DFT results

We ran r2SCAN on interstitial H in amorphous In-Zn oxide (In:Zn = 1:1) (charge +1, as a hydroxyl whose O is bonded to Zn at 2.06 Å, Zn at 2.14 Å, In at 2.18 Å, with the next O 1.94 Å from H) (remark: a learned potential made the glass; this method's wavenumbers just missed their lab check) and found that its harmonic O-H stretch wavenumber is 3542 cm-1, its O-H bond length is 0.972 Å and its Bader charge of H is 0.58 e.

When hydrogen interstitial defect in a-In-Zn-O, In/Zn = 5/1 (charge +1, as a hydroxyl whose O is bonded to Zn at 2.04 Å, In at 2.20 Å, Zn at 2.25 Å, with the next O 2.66 Å from H) is calculated with r2SCAN (remark: a learned potential made the glass; this method's wavenumbers just missed their lab check), the harmonic O-H stretch wavenumber is 3759 cm-1, the O-H bond length is 0.965 Å and the Bader charge of H is 0.57 e.

We ran r2SCAN on H_i in a-In-Ga-Zn-O (In:Ga:Zn = 1:1:2) (charge -1, as a hydroxyl whose O is bonded to Ga at 1.85 Å, In at 2.36 Å, In at 2.44 Å, with the next O 1.85 Å from H) (remark: a learned potential made the glass; this method's wavenumbers just missed their lab check) and found that its harmonic O-H stretch wavenumber is 3390 cm-1, its O-H bond length is 0.984 Å and its Bader charge of H is 0.62 e.

When hydrogen interstitial defect in a-In-Zn-O, In/Zn = 1/5 (charge -1, as a hydroxyl whose O is bonded to Zn at 2.04 Å, Zn at 2.06 Å, Zn at 2.09 Å, with the next O 2.07 Å from H) is calculated with r2SCAN (remark: a learned potential made the glass; this method's wavenumbers just missed their lab check), the harmonic O-H stretch wavenumber is 3494 cm-1, the O-H bond length is 0.977 Å and the Bader charge of H is 0.58 e.

We ran r2SCAN on H_i in a-In-Ga-Zn-O (In:Ga:Zn = 2:3:1) (charge +1, as a hydroxyl whose O is bonded to Zn at 1.97 Å, In at 2.14 Å, In at 2.55 Å, with the next O 2.01 Å from H) (remark: a learned potential made the glass; this method's wavenumbers just missed their lab check) and found that its harmonic O-H stretch wavenumber is 3578 cm-1, its O-H bond length is 0.974 Å and its Bader charge of H is 0.61 e.

We ran r2SCAN on hydrogen interstitial defect in a-In-Zn-O, In/Zn = 1/2 (charge +1, as a hydroxyl whose O is bonded to Zn at 2.11 Å, Zn at 2.13 Å, In at 2.31 Å, with the next O 1.89 Å from H) (remark: a learned potential made the glass; this method's wavenumbers just missed their lab check) and found that its harmonic O-H stretch wavenumber is 3288 cm-1, its O-H bond length is 0.989 Å and its Bader charge of H is 0.60 e.

When H_i in a-In-Sn-Zn-O (In:Sn:Zn = 1:1:1) (charge -1, as a hydroxyl whose O is bonded to Zn at 1.93 Å, Zn at 2.05 Å, In at 2.42 Å, with the next O 1.49 Å from H) is calculated with r2SCAN (remark: a learned potential made the glass; this method's wavenumbers just missed their lab check), the harmonic O-H stretch wavenumber is 2793 cm-1, the O-H bond length is 1.008 Å and the Bader charge of H is 0.60 e.

We ran r2SCAN on H_i in a-In-Ga-Zn-O (In:Ga:Zn = 4:1:1) (charge -1, as a hydroxyl whose O is bonded to In at 2.12 Å, Zn at 2.13 Å, In at 2.31 Å, with the next O 2.5 Å from H) (remark: a learned potential made the glass; this method's wavenumbers just missed their lab check) and found that its harmonic O-H stretch wavenumber is 3529 cm-1, its O-H bond length is 0.973 Å and its Bader charge of H is 0.54 e.

We ran r2SCAN on H_i in a-In-Ga-Zn-O (In:Ga:Zn = 2:1:1) (charge +1, as a hydroxyl whose O is bonded to Ga at 1.89 Å, Zn at 2.04 Å, with the next O 1.66 Å from H) (remark: a learned potential made the glass; this method's wavenumbers just missed their lab check) and found that its harmonic O-H stretch wavenumber is 2958 cm-1, its O-H bond length is 1.005 Å and its Bader charge of H is 0.63 e.

We ran r2SCAN on interstitial H in amorphous InGaZnO4 (cooled at 3 K/ps) (charge -1, as a hydroxyl whose O is bonded to Ga at 1.84 Å, Ga at 1.99 Å, with the next O 1.54 Å from H) (remark: a learned potential made the glass; this method's wavenumbers just missed their lab check) and found that its harmonic O-H stretch wavenumber is 2740 cm-1, its O-H bond length is 1.017 Å and its Bader charge of H is 0.64 e.

When H_i in a-In-Ga-Zn-O (In:Ga:Zn = 1:3:2) (charge +1, as a hydroxyl whose O is bonded to In at 2.09 Å, In at 2.16 Å, with the next O 1.76 Å from H) is calculated with r2SCAN (remark: a learned potential made the glass; this method's wavenumbers just missed their lab check), the harmonic O-H stretch wavenumber is 3292 cm-1, the O-H bond length is 0.986 Å and the Bader charge of H is 0.60 e.

We ran r2SCAN on hydrogen interstitial defect in a-In-Ga-O, In/Ga = 3/1 (charge -1, as a hydroxyl whose O is bonded to In at 2.17 Å, In at 2.32 Å, In at 2.37 Å, with the next O 2.04 Å from H) (remark: a learned potential made the glass; this method's wavenumbers just missed their lab check) and found that its harmonic O-H stretch wavenumber is 3524 cm-1, its O-H bond length is 0.978 Å and its Bader charge of H is 0.60 e.